First-principles data

With r2SCAN meta-GGA, we obtain for orthorhombic Sc$_{5}$Rh$_{3}$ in Cmmm, No. 65 a permittivity at 633 nm (ε1) of -1.8 and a permittivity at 633 nm (ε2) of 16.

Calculations on La4NS3 in I4/mmm with r2SCAN meta-GGA yield a permittivity at 633 nm (ε1) of -0.47 and a permittivity at 633 nm (ε2) of 1.3.

Calculations on tetragonal SrHfTaIr$_{2}$ in I$\bar{4}$m2, No. 119 with r2SCAN meta-GGA yield a permittivity at 633 nm (ε1) of 2.5 and a permittivity at 633 nm (ε2) of 14.

With r2SCAN meta-GGA, we obtain for Sc3RhIn2AlGe2 in Amm2 a permittivity at 633 nm (ε1) of 11 and a permittivity at 633 nm (ε2) of 19.

With r2SCAN meta-GGA, we obtain for tetragonal MoSi in P4/nmm, No. 129 a permittivity at 633 nm (ε1) of 9.1 and a permittivity at 633 nm (ε2) of 30.

With r2SCAN meta-GGA, we obtain for tetragonal ScTi$_{2}$Ta in P4/mmm, No. 123 a permittivity at 633 nm (ε1) of 1.3 and a permittivity at 633 nm (ε2) of 18.

Calculations on tetragonal CaYPt$_{2}$ in P4/mmm, No. 123 with r2SCAN meta-GGA yield a permittivity at 633 nm (ε1) of -11 and a permittivity at 633 nm (ε2) of 14.

With r2SCAN+rVV10, we obtain for monoclinic BaPd$_{2}$Bi$_{2}$ in P2$_{1}$/m, No. 11 a permittivity at 633 nm (ε1) of -4.7 and a permittivity at 633 nm (ε2) of 9.0.